Simulation summary

crystal, system, method, remark, interatomic distance from the attacked Ga center to the leaving-group O [Å], Ga(attacked)–O(molecule) distance [Å], distance between the attacking molecule's oxygen and the transferring hydrogen [Å], O(leaving)–H(transferred) distance [Å]
InGaZnO4 (amorphous), "reaction Ga-O + CH3OH → Ga-OCH3 + H-O of one molecule with one Ga-O bond, at one 1.91 Å bond picked for a low transition state, with the attacked Ga bonded to 5 O, and the leaving O to 2 Ga and 1 In at angles of 104° and 105° to the bond, at the transition state", r2SCAN+rVV10, a learned potential made the glass; other bonds change too, 2.15, 2.50, 1.29, 1.11